Calculated properties

Au5BaSn2 in Immm by r²SCAN → formation energy -0.4 eV/atom
Cu4MnPd3 in Immm, (114) face by r²SCAN → surface energy 1.5 J/m2
MgCuZn in Imma, (010) surface by r²SCAN → surface energy 1.4 J/m2
CsGa7 in R-3m by r²SCAN → magnetic moment 0.0 μB/atom